formula  symmetry  system  theory  remark  result
beta-Ga2O3  #12  titanium–oxygen complex (Ti_Ga–O_i), charge +1, at a 6-fold site of Ga and a 3-fold site of O, C1 symmetry, local vibrational mode: the only one, mainly a stretch of O-O  PBEsol at r²SCAN's lattice  its lab check passed, but had no case like this  harmonic wavenumber 822 cm-1
SiO2 (amorphous, surface OH: 4.1 nm⁻²)  -  band of the bend of CH bonded to two C (mixed with the C-C stretch of CH bonded to two C; the highest in wavenumber of 6 such; one mode per cell) at the reacting site after the step O-H* + SiPh(OMe)3 → O-SiPh(OMe)2* + MeOH, 1.5 nm² cell  r²SCAN+rVV10  such values missed their lab check in r2SCAN+rVV10; one small patch, and a learned potential made the glass; the product may have lower forms  harmonic wavenumber 1512 cm-1; harmonic wavenumber with D in place of H 1376 cm-1
Co(0001), with a full layer of H in fcc hollows  -  band of the up-and-down vibration of H bonded to three Co (mixed with the in-plane vibration of H bonded to three Co; 16 modes per cell), 0.8 nm² cell  rev-vdW-DF2  such values missed their lab check in r2SCAN+rVV10  harmonic wavenumber (intensity-weighted mean) 1210 cm-1
β-Si3N4  -  hafnium–silicon complex (Hf_Si–Si_N), charge +4, Cs symmetry, local vibrational mode: the 2nd highest of 4 found about its light atoms, mostly of atoms other than the defect's Si, in a phonon gap  PBEsol at r²SCAN's lattice  its lab check passed, but had no case like this; further local modes may be missing  harmonic wavenumber 794 cm-1
HfSiO4  #141  vacancy–hydrogen complex (Va_Hf–H_i), charge -1, C1 symmetry, local vibrational mode: the 3rd highest of 3 found about its light atoms, in a phonon gap  PBEsol at r²SCAN's lattice  its lab check passed, but had no case like this; further local modes may be missing; may lie within the host's longitudinal optical band  harmonic wavenumber 703 cm-1
fully passivated Si(100)-2×1 with one NH2 on each dimer atom along one side of the row and one H on each along the other  -  band of the umbrella of CH3 bonded to Si (3 modes per cell) at the reacting site after the step N-H* + SiMe3(NMe2) → N-SiMe3* + HNMe2, 1.2 nm² cell  GGA-PBEsol  the product may have lower forms  harmonic wavenumber (intensity-weighted mean) 1201 cm-1
hydroxylated (0001) surface of wurtzite ZnO with 5.6 bridging OH groups per nm²  -  band of the Si-O stretch of O bonded to Si and two Zn (one mode per cell) at the reacting site after the step O-H* + SiMe3(NMe2) → O-SiMe3* + HNMe2, 1.1 nm² cell  rev-vdW-DF2  such values missed their lab check in r2SCAN+rVV10; the slab has an unscreened polarization field; the product may have lower forms  harmonic wavenumber 907 cm-1
2H-WSe2  #194  hydrogen–hydrogen complex (H_i–H_i), 2H polytype, at the measured lattice, charge 0, Ci but nearly C2h symmetry, local vibrational mode: the 2nd highest of 5, mainly a rattling of the whole H2 molecule  r²SCAN  -  harmonic wavenumber 696 cm-1; harmonic wavenumber (D in place of H at both of the defect's H) 497 cm-1